Calculated properties

crystal, system, theory, result
an isolated pair of neutral O and F atoms, lowest electronic state found, scalar-relativistic r2SCAN, ε_HOMO(R = 0.07 Å) -7.65 eV; ε_HOMO(R = 0.1 Å) -7.31 eV; ε_HOMO(R = 0.125 Å) -7.21 eV; ε_HOMO(R = 0.15 Å) -7.17 eV; ε_HOMO(R = 0.2 Å) -7.03 eV; ε_HOMO(R = 0.25 Å) -5.83 eV
single gas-phase pair of neutral F and Al atoms, lowest electronic state found, scalar-relativistic r2SCAN, ε_HOMO(R = 0.1 Å) -2.18 eV; ε_HOMO(R = 0.125 Å) -1.63 eV; ε_HOMO(R = 0.15 Å) -2.89 eV; ε_HOMO(R = 0.2 Å) -6.74 eV; ε_HOMO(R = 0.25 Å) -8.10 eV; ε_HOMO(R = 0.3 Å) -6.74 eV
single gas-phase pair of neutral K and As atoms, lowest electronic state found, scalar-relativistic r2SCAN, ε_HOMO(R = 1.1 Å) -3.93 eV; ε_HOMO(R = 1.2 Å) -3.98 eV; ε_HOMO(R = 1.3 Å) -4.02 eV; ε_HOMO(R = 1.4 Å) -4.04 eV; ε_HOMO(R = 1.5 Å) -4.03 eV; ε_HOMO(R = 1.6 Å) -4.01 eV
single gas-phase pair of neutral Be and Tc atoms, lowest electronic state found, scalar-relativistic r2SCAN, ε_HOMO(R = 0.35 Å) -4.94 eV; ε_HOMO(R = 0.4 Å) -5.11 eV; ε_HOMO(R = 0.45 Å) -4.81 eV; ε_HOMO(R = 0.5 Å) -4.51 eV; ε_HOMO(R = 0.6 Å) -4.13 eV; ε_HOMO(R = 0.7 Å) -3.92 eV
single gas-phase pair of neutral Ni and Os atoms, lowest electronic state found, scalar-relativistic r2SCAN, ε_HOMO(R = 1.4 Å) -4.04 eV; ε_HOMO(R = 1.5 Å) -4.52 eV; ε_HOMO(R = 1.6 Å) -4.33 eV; ε_HOMO(R = 1.8 Å) -3.80 eV; ε_HOMO(R = 2 Å) -3.62 eV
an isolated pair of neutral Be and Ir atoms, lowest electronic state found, scalar-relativistic r2SCAN, ε_HOMO(R = 0.45 Å) -3.48 eV; ε_HOMO(R = 0.5 Å) -3.56 eV; ε_HOMO(R = 0.6 Å) -3.73 eV; ε_HOMO(R = 0.7 Å) -3.93 eV; ε_HOMO(R = 0.8 Å) -4.12 eV; ε_HOMO(R = 0.9 Å) -4.32 eV
single gas-phase pair of neutral Cr and Ni atoms, lowest electronic state found, scalar-relativistic r2SCAN, ε_HOMO(R = 1.2 Å) -3.69 eV; ε_HOMO(R = 1.3 Å) -3.36 eV; ε_HOMO(R = 1.4 Å) -3.14 eV; ε_HOMO(R = 1.5 Å) -3.20 eV; ε_HOMO(R = 1.6 Å) -3.36 eV; ε_HOMO(R = 1.8 Å) -3.61 eV
an isolated pair of neutral V and Rh atoms, lowest electronic state found, scalar-relativistic r2SCAN, ε_HOMO(R = 0.25 Å) -4.39 eV; ε_HOMO(R = 0.3 Å) -7.58 eV; ε_HOMO(R = 0.35 Å) -6.70 eV; ε_HOMO(R = 0.4 Å) -5.44 eV; ε_HOMO(R = 0.45 Å) -2.94 eV; ε_HOMO(R = 0.5 Å) -3.04 eV
isolated Se⁰–Se⁰ atom pair, lowest electronic state found, scalar-relativistic r2SCAN, ε_HOMO(R = 1.2 Å) -3.57 eV; ε_HOMO(R = 1.3 Å) -3.77 eV; ε_HOMO(R = 1.4 Å) -4.01 eV; ε_HOMO(R = 1.5 Å) -4.27 eV; ε_HOMO(R = 1.6 Å) -4.54 eV; ε_HOMO(R = 1.8 Å) -5.09 eV
single gas-phase pair of neutral Sn and Re atoms, lowest electronic state found, scalar-relativistic r2SCAN, ε_HOMO(R = 1.5 Å) -4.66 eV; ε_HOMO(R = 1.6 Å) -4.36 eV; ε_HOMO(R = 1.8 Å) -4.51 eV; ε_HOMO(R = 2 Å) -4.78 eV; ε_HOMO(R = 2.2 Å) -5.04 eV; ε_HOMO(R = 2.4 Å) -4.93 eV
single gas-phase pair of neutral P and Tl atoms, lowest electronic state found, scalar-relativistic r2SCAN, ε_HOMO(R = 1.2 Å) -6.49 eV; ε_HOMO(R = 1.3 Å) -6.34 eV; ε_HOMO(R = 1.4 Å) -6.21 eV; ε_HOMO(R = 1.5 Å) -6.08 eV; ε_HOMO(R = 1.6 Å) -5.96 eV; ε_HOMO(R = 1.8 Å) -5.69 eV
single gas-phase pair of neutral P and Te atoms, lowest electronic state found, scalar-relativistic r2SCAN, ε_HOMO(R = 2 Å) -4.36 eV; ε_HOMO(R = 2.2 Å) -4.78 eV
single gas-phase pair of neutral K and Re atoms, lowest electronic state found, scalar-relativistic r2SCAN, ε_HOMO(R = 2.2 Å) -3.13 eV; ε_HOMO(R = 2.4 Å) -2.78 eV; ε_HOMO(R = 2.6 Å) -2.46 eV; ε_HOMO(R = 2.8 Å) -2.21 eV
single gas-phase pair of neutral Fe and Y atoms, lowest electronic state found, scalar-relativistic r2SCAN, ε_HOMO(R = 2 Å) -3.25 eV
an isolated pair of neutral Sb and Pb atoms, lowest electronic state found, scalar-relativistic r2SCAN, ε_HOMO(R = 0.9 Å) -2.52 eV; ε_HOMO(R = 1 Å) -2.22 eV; ε_HOMO(R = 1.1 Å) -2.54 eV; ε_HOMO(R = 1.2 Å) -3.03 eV; ε_HOMO(R = 1.3 Å) -3.51 eV; ε_HOMO(R = 1.4 Å) -3.94 eV
single gas-phase pair of neutral Na and Ag atoms, lowest electronic state found, scalar-relativistic r2SCAN, ε_HOMO(R = 1.1 Å) -3.31 eV; ε_HOMO(R = 1.2 Å) -3.54 eV; ε_HOMO(R = 1.3 Å) -3.82 eV; ε_HOMO(R = 1.4 Å) -4.05 eV; ε_HOMO(R = 1.5 Å) -4.20 eV; ε_HOMO(R = 1.6 Å) -4.29 eV
an isolated pair of neutral Be and Lu atoms, lowest electronic state found, scalar-relativistic r2SCAN, ε_HOMO(R = 0.15 Å) -4.50 eV; ε_HOMO(R = 0.2 Å) -4.09 eV; ε_HOMO(R = 0.25 Å) -3.80 eV; ε_HOMO(R = 0.3 Å) -3.52 eV; ε_HOMO(R = 0.35 Å) -4.77 eV; ε_HOMO(R = 0.4 Å) -4.81 eV
single gas-phase pair of neutral He and Si atoms, lowest electronic state found, scalar-relativistic r2SCAN, ε_HOMO(R = 0.05 Å) -7.25 eV; ε_HOMO(R = 0.07 Å) -7.56 eV; ε_HOMO(R = 0.1 Å) -7.60 eV; ε_HOMO(R = 0.125 Å) -7.43 eV; ε_HOMO(R = 0.15 Å) -7.24 eV; ε_HOMO(R = 0.2 Å) -6.98 eV
single gas-phase pair of neutral H and Sn atoms, lowest electronic state found, scalar-relativistic r2SCAN, ε_HOMO(R = 0.05 Å) -5.77 eV; ε_HOMO(R = 0.07 Å) -5.75 eV; ε_HOMO(R = 0.1 Å) -5.72 eV; ε_HOMO(R = 0.125 Å) -5.71 eV; ε_HOMO(R = 0.15 Å) -5.70 eV; ε_HOMO(R = 0.2 Å) -5.69 eV
single gas-phase pair of neutral Cr and Rh atoms, lowest electronic state found, scalar-relativistic r2SCAN, ε_HOMO(R = 0.6 Å) -3.73 eV; ε_HOMO(R = 0.7 Å) -4.01 eV; ε_HOMO(R = 0.8 Å) -4.11 eV; ε_HOMO(R = 0.9 Å) -4.26 eV; ε_HOMO(R = 1 Å) -3.35 eV; ε_HOMO(R = 1.1 Å) -3.39 eV
single gas-phase pair of neutral B and Ga atoms, lowest electronic state found, scalar-relativistic r2SCAN, ε_HOMO(R = 0.35 Å) -7.81 eV; ε_HOMO(R = 0.4 Å) -7.67 eV; ε_HOMO(R = 0.45 Å) -7.36 eV; ε_HOMO(R = 0.5 Å) -6.90 eV; ε_HOMO(R = 0.6 Å) -6.10 eV; ε_HOMO(R = 0.7 Å) -6.04 eV
an isolated pair of neutral O and Mg atoms, lowest electronic state found, scalar-relativistic r2SCAN, ε_HOMO(R = 0.07 Å) -2.36 eV; ε_HOMO(R = 0.1 Å) -2.28 eV; ε_HOMO(R = 0.125 Å) -1.96 eV; ε_HOMO(R = 0.15 Å) -3.56 eV; ε_HOMO(R = 0.2 Å) -9.90 eV; ε_HOMO(R = 0.25 Å) -8.83 eV
an isolated pair of neutral S and Fe atoms, lowest electronic state found, scalar-relativistic r2SCAN, ε_HOMO(R = 1.8 Å) -4.93 eV
single gas-phase pair of neutral Mn and Ag atoms, lowest electronic state found, scalar-relativistic r2SCAN, ε_HOMO(R = 2 Å) -4.02 eV; ε_HOMO(R = 2.2 Å) -4.07 eV; ε_HOMO(R = 2.4 Å) -4.10 eV
single gas-phase pair of neutral Co and Kr atoms, lowest electronic state found, scalar-relativistic r2SCAN, ε_HOMO(R = 1.2 Å) -4.82 eV; ε_HOMO(R = 1.3 Å) -5.00 eV; ε_HOMO(R = 1.4 Å) -4.62 eV; ε_HOMO(R = 1.5 Å) -4.32 eV; ε_HOMO(R = 1.6 Å) -4.11 eV; ε_HOMO(R = 1.8 Å) -4.04 eV
single gas-phase pair of neutral Rb and Rh atoms, lowest electronic state found, scalar-relativistic r2SCAN, ε_HOMO(R = 2.2 Å) -2.53 eV
an isolated pair of neutral Ga and Br atoms, lowest electronic state found, scalar-relativistic r2SCAN, ε_HOMO(R = 1.2 Å) -4.19 eV; ε_HOMO(R = 1.3 Å) -4.42 eV; ε_HOMO(R = 1.4 Å) -4.64 eV; ε_HOMO(R = 1.5 Å) -4.86 eV; ε_HOMO(R = 1.6 Å) -5.08 eV; ε_HOMO(R = 1.8 Å) -5.56 eV
isolated S⁰–S⁰ atom pair, lowest electronic state found, scalar-relativistic r2SCAN, ε_HOMO(R = 1 Å) -3.38 eV; ε_HOMO(R = 1.1 Å) -3.57 eV; ε_HOMO(R = 1.2 Å) -3.84 eV; ε_HOMO(R = 1.3 Å) -4.18 eV; ε_HOMO(R = 1.4 Å) -4.54 eV; ε_HOMO(R = 1.5 Å) -4.91 eV
single gas-phase pair of neutral Ge and As atoms, lowest electronic state found, scalar-relativistic r2SCAN, ε_HOMO(R = 1.2 Å) -4.47 eV; ε_HOMO(R = 1.3 Å) -5.00 eV; ε_HOMO(R = 1.4 Å) -5.48 eV; ε_HOMO(R = 1.5 Å) -5.88 eV; ε_HOMO(R = 1.6 Å) -6.21 eV; ε_HOMO(R = 1.8 Å) -6.59 eV
single gas-phase pair of neutral Ar and Ag atoms, lowest electronic state found, scalar-relativistic r2SCAN, ε_HOMO(R = 0.25 Å) -7.11 eV; ε_HOMO(R = 0.3 Å) -7.03 eV; ε_HOMO(R = 0.35 Å) -6.82 eV; ε_HOMO(R = 0.4 Å) -4.56 eV; ε_HOMO(R = 0.45 Å) -1.25 eV; ε_HOMO(R = 0.5 Å) -2.08 eV
an isolated pair of neutral Si and W atoms, lowest electronic state found, scalar-relativistic r2SCAN, ε_HOMO(R = 1.2 Å) -3.53 eV; ε_HOMO(R = 1.3 Å) -3.91 eV; ε_HOMO(R = 1.4 Å) -4.43 eV; ε_HOMO(R = 1.5 Å) -4.71 eV; ε_HOMO(R = 1.6 Å) -4.51 eV; ε_HOMO(R = 1.8 Å) -4.40 eV
single gas-phase pair of neutral Li and Ag atoms, lowest electronic state found, scalar-relativistic r2SCAN, ε_HOMO(R = 0.35 Å) -4.03 eV; ε_HOMO(R = 0.4 Å) -4.04 eV; ε_HOMO(R = 0.45 Å) -4.03 eV; ε_HOMO(R = 0.5 Å) -4.00 eV; ε_HOMO(R = 0.6 Å) -3.92 eV; ε_HOMO(R = 0.7 Å) -3.75 eV